Simulation summary

β-Si3N4(0001) with 6.0 OH and 6.0 NH per nm², carrying the product of O-H* + MoCl5 → O-MoCl4* + HCl, H2 adsorbed, 1.50 nm² cell, gas at 10 Pa by transition-state theory on r2SCAN+rVV10 (remark: not checked against measurements; the precursor's own reaction is doubtful; the slab has a lower form) => log₁₀ of the equilibrium fractional surface coverage of the undissociated molecule at 250 °C, reactions excluded -7.0